DFT results

rev-vdW-DF2 predicts that monoclinic NiAsSe₃ (C2/m, monoclinic) has a formation enthalpy of -0.12 eV atom⁻¹. PBE+D3(BJ) gives a neutral P-on-Ge antisite defect in chalcopyrite ZnGeP₂ (32-atom cell, chemical potentials of the pure elements) (remark: doubtful: it includes the strain energy of another functional's geometry) a formation energy E_f of 1.35 eV.